According to r²SCAN+rVV10, h-BN (P63/mmc) has an energy of formation of -1.4 eV/atom. As measured, BN (P63/mmc) has a formation enthalpy of -254 kJ/mol (hexagonal (graphite-like)).

At the r²SCAN+rVV10 level, orthorhombic WCd11As24 (C222) (remark: the magnetic order is undecided) shows a net moment of 0.1 μB/atom.

According to DFT (r2SCAN), hexagonal HfRuP (no spin) has a density of 11.55 g/cm³, a cohesive energy of 6.49 eV/atom and a states at Fermi level of 0.699 per eV per atom.

According to r²SCAN+rVV10, monoclinic SbAs3Te6(20-3) surface (P21/m) has a surface energy of 0.2 J/m2.

According to DFT (r2SCAN), rhombohedral Sc2Fe3Ir (R-3m) has a bulk modulus of 144 GPa.

According to RPA, on RPBE's structures, the (0001) surface of WNiP2 (P63/mmc) has an adsorption energy of CO in the RPA of -1.33 eV.

According to the study of a defect (r²SCAN+rVV10, along one configuration coordinate), Ge substituting for S in monoclinic Ag2CdSnSe2S2 (C2) has a width of the defect's emission band at half its height, at 300 K of 0.22 eV and a defect's Huang-Rhys factor of 8.8.

At the r²SCAN+rVV10 level, rhombohedral K3Ag3As2 (R-3m) shows an energy of formation of -0.4 eV/atom.

At the DFT (r2SCAN) level, the (100) surface of Mg2Ag6Ga3 (P-1) shows a work function of 4.2 eV.

According to DFT (r2SCAN), cubic Nb6InAl (Pm-3) has a shear modulus of 37 GPa and a Young's modulus of 104 GPa.

According to DFT (r2SCAN), the (111) surface of NaTl-type LiCd (Fd-3m) has an adsorption energy of H by r2SCAN of 0.16 eV, an adsorption energy of S by r2SCAN of -1.78 eV and an adsorption energy of H less that of S by r2SCAN of 1.94 eV.

At the r²SCAN+DMFT at 1000 K with a fixed double counting level, tetragonal TiMn2Al5 (I4/mmm) (double counting: fixed, kelvin: 1000) shows a magnetic ions' share of the states at the poorer edge of the gap by DMFT, taken as 0 if there is no gap or a wide band sets it of 0.00 %.

According to r²SCAN+rVV10, monoclinic Sr3B2S6 (C2/c) has a net moment of 0.0 μB/atom.

At the G₀W₀@r²SCAN level, triclinic Sm2As4O9 (P-1) (remark: 4f levels left out) shows a least direct gap by G0W0 from r2SCAN of 5.54 eV and an excess of the least direct gap over the band gap by G0W0 from r2SCAN of 0.06 eV.

At the r²SCAN+rVV10 level, Sr7Nb6O21 (R-3) shows a shear modulus of 76 GPa and a Young's modulus of 195 GPa.

According to DFT (r2SCAN), tetragonal NbBe16Sn7Ge8As32 (P-4) has a shear modulus of 48 GPa and a Young's modulus of 119 GPa.

According to DFT (r2SCAN), monoclinic RbLiCdO2 (C2/m) has a density of 5.01 g/cm³, an energy above competing phases of 3 meV/atom and a cohesive energy of 3.29 eV/atom.

At the r²SCAN+rVV10 level, hexagonal TlSb (P63mc) shows a bulk modulus of 38 GPa.

According to r²SCANh, Ca7Cu16CrS16 (C2/m) has a calculated band gap of 1.2 eV.

According to r²SCAN+rVV10, a neutral Ru vacancy in MgRuSb (F-43m) (Ru-rich) has a defect formation energy of -0.9 eV.

At the DFT (r2SCAN) level, tetragonal Ta2NbN (P4/nmm) shows a net moment of 0.0 μB/atom.

At the DFT (r2SCAN) level, monoclinic Li24Nb7MoO32 (Cm) (remark: the magnetic order is undecided) shows a largest atomic moment of 0.43 μB, a magnetisation of 0.02 T and a lead of parallel spins over the best other order of 0.0 meV per magnetic atom.

At the DFT (r2SCAN) level, tetragonal TiRh2Cu(101) surface (P4/mmm) shows a surface energy of 2.3 J/m2.

At the DFT (r2SCAN) level, tetragonal ScZr12In3 (P4/mmm) shows a net moment of 0.0 μB/atom.